formula & symmetry & case & theory & result \\
\hline
hexagonal AuAgBa2Sb2 & P-6m2, hexagonal & Ge_{Sb} defect (next to 3 Ag), 1/8 substitution & optB88-vdW & density of states within about 0.4 eV of the Fermi level 0.264 states/eV per atom \\
GaInTe & - & slab cut parallel to the (11-20) plane, ≈8-Å-thick layer & DFT-PBEsol & work function 4.0 eV \\